First-principles data

Calculations on Ga-site Zn (Zn_Ga) (site 1 of 4) in Ga6AsSb5 (space group Pmm2) (1 in 12) with LDA yield a calculated energy gap between occupied and unoccupied states of 0.000 eV.
Calculations on HfZrTiN3 (space group P3m1) with vdW-DF-C09 yield a D(E) averaged from about 0.4 eV below to about 0.4 eV above EF of 0.342 states/eV per atom.
Calculations on a 2D form of Pb3SnO4 (space group Pm) (1 layer) with PBE+D3(BJ) yield an energy of cleavage of 0.4 J/m2.
With optB88-vdW, we obtain for As substituting for Te in Ca3CTe (space group Pm-3m) (12.5% As) a calculated energy gap between occupied and unoccupied states of 0.000 eV.
Calculations on CdMg2HgSTe3 (space group Pmm2) with PBE yield a formation energy from the elements of -0.6 eV/atom.
With revPBE, we obtain for a film with its surfaces parallel to the (110) planes of iron rhodium (about 10 Å thick, with Mn for the outermost Fe) a work function Φ of 4.4 eV.
With r2SCAN, we obtain for O-site N (N_O) (site 4 of 4) in dibasic sodium phosphate (space group P21) (1 in 16) a unit-cell parameter a of 5.424 angstrom, a unit-cell parameter b of 6.801 angstrom, a lattice parameter c of 5.421 angstrom, a mean separation between the doped site and its nearest neighbour (NN) of 1.602 angstrom and a change in cell volume per atom of 1.195 %.
With PBEsol, we obtain for the (111) surface of NaTh3 (space group Pm-3m) (5.7 Å film) a work function Φ of 3.5 eV.
Calculations on a neutral Hf-on-Zr antisite (Hf_Zr) in Hf3Zr2N5 (space group R-3m) (30-atom cell) with PBEsol yield an average outward displacement of the defect's nearest neighbors of -0.030 angstrom and a largest displacement of a host atom of 0.032 angstrom.
Calculations on KH2OCl3 (space group Pc) with MS2 yield a calculated band-gap energy of 3.5 eV.
Calculations on a neutral F vacancy in matlockite-type BaFCl (space group P4/nmm) (24-atom cell) with HSE06@PBE yield a calculated largest Eg near the Fermi energy of 5.051 eV, a calculated energy gap between occupied and unoccupied states of 1.160 eV, a net μ_spin per cell of 1 μB and a maximum spin magnetic moment on a single atom of 0.028 μB.
With PBEsol+D3(BJ), we obtain for a neutral Cu interstitial defect (Cu_i) in indium(II) telluride (space group P-6m2) (32-atom cell, Te-rich) (remark: doubtful: it includes the strain energy of another functional's geometry) a formation energy E_f of 1.2 eV.
With optB88-vdW, we obtain for a 2D form of SnPt2S6 (space group P-31m) (2 layers) a calculated band-gap energy of 1.4 eV.
With HSEsol, we obtain for the (001) surface of SiGe (space group Pmma) (22.2 Å film, hydrogen-capped) a calculated direct gap Eg,dir of 1.281 eV.
With PBE, we obtain for Hg2PBr (space group R3m) a D(E) averaged from about 0.2 eV below to about 0.2 eV above EF of 0.126 states/eV per atom.
With PET-MAD-S 1.6 (machine-learned potential), we obtain for WTaS3Se (space group Pm) (remark: doubtful: it includes the strain energy of another functional's geometry) a formation energy from the elements of -1.0 eV/atom.